When the Hf_Sc defect in the topmost plane of the Sc-terminated (010) surface of ScSi (axes c < a < b) is calculated with rev-vdW-DF2 (remark: run without spin, though it may be magnetic), the height of Hf above the clean surface's top atoms is -0.10 Å, the displacement of Hf from the lattice site is 0.10 Å, the distance from Hf to the nearest Si is 2.71 Å, the distance from Hf to the nearest Sc is 3.11 Å, the Bader charge of Hf is 1.07 e and the largest displacement of a host atom is 0.03 Å.